Formula & Symmetry & Functional & Result \\
\hline
orthorhombic Mg$_8$Ag$_2$Ga & Immm, #71 & DFT-r2SCAN & bare Drude plasma energy 5.71 eV; minimum unscreened ħω_p over polarizations 5.34 eV; energy of the lowest plasmon mode 10.82 eV; Q$_{LSP}$ (−ε′/ε″) at 633 nm 0.69; absorptance averaged over the solar spectrum in the opaque limit 25 %; daylight transmittance of a 10 nm film 14 % \\
orthorhombic ordered Cd$_{0.5}$Zn$_{0.5}$NiF$_4$ & Cmmm, #65 & DFT-HSE06 & calculated minimum direct band gap 5.42 eV \\
tetragonal Fr$_2$SbCl$_5$ & I4mm, #107 & r2SCAN+rVV10 & avg. Bader charge (Fr) 0.88 e; avg. Bader charge (Sb) 1.62 e; avg. Bader charge (Cl) -0.68 e \\
rhombohedral Ti$_2$PTe$_2$ & R$\bar{3}$m, #166 & r2SCAN+rVV10 & Ti–P nearest-neighbor distance 2.48 Å; Ti–Te nearest-neighbor distance 2.77 Å \\
hexagonal Nb$_2$RhGa$_3$ & P6$_3$/mmc, #194 & DFT-r2SCAN & average interband contribution to Im(ε) in the 800–2500 nm range 40 \\
Mg3PdZn2 & Cmmm & DFT-r2SCAN & V/N 16.7 Å³ per atom \\
orthorhombic Na$_2$LaSbS$_4$ & Imma, #74 & r2SCAN shifted to the HSE06 gap & refractive index along the a axis at 589 nm 3.01; refractive index n along [010] at λ = 589 nm 2.87; refractive index for 589 nm light polarised parallel to the c-axis 2.90 \\
triclinic MnBO$_3$ & P$\bar{1}$, #2 & r2SCAN+U & calculated band gap 0.36 eV \\
orthorhombic LaMg$_2$TaN$_4$ & Pmn2$_1$, #31 & DFT-r2SCAN & electron mass parallel to the a-axis 0.43 m_e; effective electron mass in the b direction 0.67 m_e; electron effective mass along [001] 0.70 m_e \\
tetragonal Ba$_2$GeSb$_4$S$_{10}$ & P4$_2$/mbc, #135 & r2SCAN+rVV10 & Ba 5p PDOS per atom integrated over occupied states 6.0; occupied Ba 5p band centre relative to the VBM -12.34 eV; Ge 4s PDOS per atom integrated over occupied states 1.2; occupied Ge 4s band centre relative to the VBM -10.32 eV; Ge 4p PDOS per atom integrated over occupied states 2.2; Sb 5s PDOS per atom integrated over occupied states 1.8 \\
tetragonal SrEuSi$_2$N$_4$ & I$\bar{4}$, #82 & DFT-r2SCAN & density of states effective mass for electrons 3.6 m_e; effective density of states in the conduction band at 300 K 1.7e+20 cm^-3; energy of the next same-spin conduction band above the lowest conduction band 0.30 eV; energy of the opposite-spin conduction band minimum above the CBM 0.48 eV; hole mass 48 m_e; m$_{dh}$* 26 m_e \\
tetragonal RbCaAs & P4/nmm, #129 & GW (G0W0@r2SCAN) & calculated minimum direct band gap 2.76 eV; QP renormalization factor Z$_{VBM}$ 0.75; quasiparticle weight at the conduction band minimum 0.79; calculated energy gap including spin-orbit interaction 2.57 eV; calculated E$_g$^dir (with SOC) 2.70 eV \\
Sc5RhAl4 & P4/mmm & DFT-r2SCAN & calculated band gap 0.00 eV \\
orthorhombic Ca$_3$Al$_2$Sb$_4$ & Pnnm, #58 & r2SCAN+rVV10 & electron effective mass m* 0.29 m_e \\
tetragonal VRhIrGa & I$\bar{4}$m2, #119 & DFT-r2SCAN & bulk resistivity times mean free path along the axis where the product is largest 25.2 ×10⁻¹⁶ Ω m²; current spin polarization -15 % \\
orthorhombic Sr$_2$YZn$_4$Si$_4$ & Immm, #71 & DFT-r2SCAN & Sr 4d PDOS at E$_F$ (states/eV/Sr atom) 0.48; Y 4d PDOS at E$_F$ (states/eV/Y atom) 1.06; Zn 3d PDOS at E$_F$ (states/eV/Zn atom) 0.015; Si 3p PDOS at E$_F$ (states/eV/Si atom) 0.25 \\
MnGe3I8 & R-3m & r2SCAN+U+rVV10 & V/N 35.3 Å³ per atom \\
ZrMnGa2 & P4/mmm & DFT-r2SCAN & magnetic moment 0.00 μB per atom \\
Mg2Cu6Ga5 & Pm-3 & DFT-r2SCAN & avg. Bader charge (Mg) 1.60 e; avg. Bader charge (Cu) -0.46 e; avg. Bader charge (Ga) -0.09 e \\
monoclinic Na$_2$TaCl$_6$ & P2$_1$/c, #14 & r2SCAN+rVV10 & valence band edge splitting ΔE$_v$ between spin channels 3.12 eV; opposite-spin conduction band edge above the CBM 0.39 eV \\
triclinic C$_{14}$H$_{36}$Cd$_2$Cl$_8$N$_6$ & P$\bar{1}$, #2 & r2SCAN+rVV10 shifted to the HSE06 gap & static refractive index n(0) 1.64; ε$_∞$ 2.68; index of refraction n for 589 nm light 1.65; long-wavelength refractive-index anisotropy 0.014; birefringence value (Δn) at λ = 589 nm 0.016; V$_d$ 49 \\
orthorhombic C$_3$H$_{10}$N$_2$TeZn & Pbcm, #57 & r2SCAN+rVV10 & calculated E$_g$^dir (with SOC) 3.53 eV \\
tetragonal Hf$_3$Pt$_{12}$Cu & P4/mmm, #123 & DFT-r2SCAN & principal component of the electric field gradient at the copper site 1.02 ×10²¹ V/m²; asymmetry parameter of the electric field gradient at Cu 0.00; magnitude of the Cu quadrupole coupling constant 5.45 MHz; highest NQR transition frequency for Cu 2.72 MHz \\
tetragonal ordered Cd$_{0.5}$Zn$_{0.5}$S$_2$C$_2$N$_2$ & I$\bar{4}$, #82 & DFT-r2SCAN & N 2p PDOS per atom integrated over occupied states 3.8; occupied N 2p band centre relative to the VBM -3.53 eV; S 3p PDOS per atom integrated over occupied states 4.3; occupied S 3p band centre relative to the VBM -1.95 eV \\
tetragonal NpPu$_4$O$_{10}$ & I4/m, #87 & r2SCAN+U & formation energy relative to the convex hull 0.0 meV atom⁻¹; D$_{calc}$ 11.49 g cm⁻³ \\
orthorhombic Mg$_5$PdAg$_6$ & Immm, #71 & DFT-r2SCAN & bulk resistivity times mean free path along the axis where the product is largest 13.3 ×10⁻¹⁶ Ω m² \\
hexagonal CaNi$_3$ZnC & P6/mmm, #191 & DFT-r2SCAN & principal component of the electric field gradient at the nickel site -2.17 ×10²¹ V/m²; asymmetry parameter of the electric field gradient at Ni 0.63; magnitude of the Ni quadrupole coupling constant 8.48 MHz; highest NQR transition frequency for Ni 4.52 MHz; principal component of the electric field gradient at the zinc site -6.73 ×10²¹ V/m²; asymmetry parameter of the electric field gradient at Zn 0.00 \\
BaSr2As2 & P-3m1 & DFT-HSE06 & calculated minimum direct band gap 2.15 eV; calculated energy gap including spin-orbit interaction 2.02 eV \\
hexagonal CaAu$_2$Sn & P6$_3$/mmc, #194 & DFT-r2SCAN & Ca 3d PDOS at E$_F$ (states/eV/Ca atom) 0.40; Au 5d PDOS at E$_F$ (states/eV/Au atom) 0.11; Sn 5s PDOS at E$_F$ (states/eV/Sn atom) 0.058; Sn 5p PDOS at E$_F$ (states/eV/Sn atom) 0.79 \\
tetragonal YTi$_4$Ru$_5$ & P4/mmm, #123 & DFT-r2SCAN & bulk resistivity times mean free path along the axis where the product is largest 27.5 ×10⁻¹⁶ Ω m² \\
hexagonal Mg$_6$HgCd$_2$ & P$\bar{6}$2m, #189 & DFT-r2SCAN & Hg 5d PDOS at E$_F$ (states/eV/Hg atom) 0.008; Cd 4d PDOS at E$_F$ (states/eV/Cd atom) 0.003 \\
VIr6Al5 & Immm & DFT-r2SCAN & bulk resistivity times mean free path along the axis where the product is largest 49.9 ×10⁻¹⁶ Ω m² \\